DFT results

crystal, space group, system, method, result
Sc2SbS, "Pnma, orthorhombic", -, r²SCAN+rVV10, bulk modulus K 85 GPa
MoIr2, Immm, -, "r²SCAN, from the optical spectrum", Drude plasma frequency 6.72 eV
Zn2InPN4, I-4, -, the Bethe-Salpeter equation for an X-ray absorption spectrum (on r²SCAN's bands), X-ray absorption cross section at the first maximum of the nitrogen K edge from the Bethe–Salpeter equation 1.82 Mb
CuPt-ordered Ga0.5Al0.5As, -, "temperature: 300, mass of: Al, mass: 37.4", "Boltzmann equation in the hybrid HSE06, with Al's mass set to 37.4", "relative coherence contribution to the lattice thermal conductivity at 300 K (BTE, HSE06, mass of one element modified) 0.15 %; relative contribution of four-phonon processes to the scattering of heat-carrying modes at 300 K, from the HSE06 Boltzmann transport equation with the atomic mass of one element modified 9.1 %; median mean free path for heat conduction at 300 K from the phonon Boltzmann equation with HSE06 and a modified mass for one element 242.3 nm; κ_L along a at 300 K (HSE06 BTE, one element's mass changed) 45.31 W m⁻¹ K⁻¹; HSE06 phonon thermal conductivity in the b direction at 300 K from Boltzmann transport theory with one element's mass artificially altered 45.31 W m⁻¹ K⁻¹; lattice thermal conductivity along the c axis at 300 K (BTE, HSE06) with the atomic mass of one element altered 38.81 W m⁻¹ K⁻¹"
half-Heusler MgCuSn, -, "gap: HSE06, wavelength: 193, period: 100, width: 30, height: 150", "PBEsol, with independent particles", Re(ñ) of the film at 193 nm 0.73; extinction coefficient κ of the film at a wavelength of 193 nm 1.82
ZnAl2GeN4, I-42m, -, G0W0 from r²SCAN (with r²SCAN's spin-orbit coupling added), "calculated spin-orbit-corrected G0W0 minimum direct gap 4.65 eV; calculated E_g,dir − E_g (G0W0+SOC) 0.02 eV"
In2SiTe, "I-42d, tetragonal", -, "AMSET without the carriers' screening of phonons (r²SCAN's bands fitted to HSE06's, with spin-orbit coupling)", "relative contribution of polar optical phonons to hole scattering in the pure crystal at 900 K 89 %; ratio of the maximum p-type power factor along the best axis to the worst-axis power factor at the same carrier concentration (AMSET, 900 K) 1.1; p-type PF_max (AMSET, best axis, 900 K) 33.8 μW/(cm K²); p-type conductivity at p = 10¹⁹ cm⁻³ and 900 K (AMSET) 60 S/cm; μ_h (p = 10¹⁹ cm⁻³, 900 K, AMSET) 38 cm²/Vs"
CaGaGeH, "P3m1, trigonal", (0001)-oriented surface, r²SCAN+rVV10, E_surf 0.80 J m⁻²
Y5NiS4, "C2/m, monoclinic", "(101)-oriented surface, spin-restricted", DFT (r2SCAN), work function φ 2.84 eV
Sb2O(SO4)(TeO3), "P-1, triclinic", -, G0W0 from r²SCAN, offset of the lowest direct bandgap above the fundamental bandgap in one-shot GW before excitonic corrections 0.22 eV
NbCuAl, "Amm2, orthorhombic", -, DFT (r2SCAN), E_form -0.33 eV per atom
SrIrAs2, "Cmcm, orthorhombic", -, DFT (r2SCAN), E_form -0.82 eV per atom
Zr3Mn2Ga6, Pmmn, -, r²SCAN+DMFT at 600 K with a fixed double counting, "light transmittance τ_v (metal film, thickness 10 nm, DMFT) 23 %; E_g from paramagnetic DMFT optics 0.0 eV; ratio of DMFT to DFT optical spectral weight up to 0.5 eV 99 %; α_DMFT(λ = 5000 nm) 22.1 per μm; DMFT-calculated reflectivity R at λ = 5000 nm 80 %; flat-surface solar absorptivity calculated by DMFT 45.2 %"
ordered ScSe0.8S0.2, "I4/m, tetragonal", -, DFT-PBEsol, density ρ 4.96 g/cm³; decomposition energy ΔE_d (compound minus competing phases) 45 meV/atom; electronic DOS g(E_F) 0.43 per eV per atom
MgZn3O4, P-43m, -, DFT (r2SCAN), density ρ 5.00 g/cm³; decomposition energy ΔE_d (compound minus competing phases) 37 meV/atom; cohesive energy (E_coh) 4.10 eV per atom
ThCu4Al8, "I4/mmm, tetragonal", (211)-oriented surface, DFT (r2SCAN), E_surf 1.29 J m⁻²